First-principles data

Compound  Symmetry  Case  Theory  Remark  Surface energy γ [J/m²]
Co1 Ga1 Mn1 Nb1(110) surface  F-43m, No. 216  4.2 Å film  PBEsol  -  2.25
Co2 Ni1 Pd6(010) surface  Fmmm, No. 69  11.1 Å film  EAM (force field)  -  1.60
Ca1 O5 Se2(001) surface  C2/c, No. 15  8.0 Å film  PBEsol  -  0.23
Mg1 N2 Sn1(110) surface  I-42d, No. 122  8.5 Å film  PBEsol  -  1.73
Al7 La6(10-11) surface  R-3m, No. 166  14.9 Å film  HSE06  doubtful: it includes the strain energy of another functional's geometry  1.05
Ag2 Cu1(110) surface  P4/nmm, No. 129  8.0 Å film  PET-MAD-S 1.6 (machine-learned potential)  -  1.16
Ag1 La1 O1(100) surface  P4/nmm, No. 129  8.0 Å film  HISS+SOC  doubtful: it includes the strain energy of another functional's geometry  0.75
D022 WNi3(100) surface  -  3.5 Å film  MACE-MPA-0 (machine-learned potential)  -  2.48
beta-RbCrCl3(100) surface  C2/m, No. 12  6.0 Å film  PBEsol+SOC  not the ground state; doubtful: it includes the strain energy of another functional's geometry  0.12
Cr1 Mo2 N4 V1(11-20) surface  P3m1, No. 156  4.2 Å film  r2SCAN+rVV10  -  3.16
Ba1 Fe1 Si3(100) surface  I4mm, No. 107  6.4 Å film  PBEsol+SOC  -  0.96
Ge2 Ir1(110) surface  Fm-3m, No. 225  16.7 Å film  PET-OMAD-S (machine-learned potential)  -  1.10